Calculated properties

scandium aluminum oxide ScAlO3 in P21/m, no. 11, ε_biax = -3% in the (100) plane / r2SCAN meta-GGA / longest distance from O to its first shell of neighbours 2.155 Å / strain normal to the (100) plane 3.057 %
paramontroseite VO2 in Pnma, +2.4% biaxial strain in the (010) plane / r2SCAN meta-GGA / longest distance from O to its first shell of neighbours 2.104 Å / strain normal to the (010) plane -0.418 %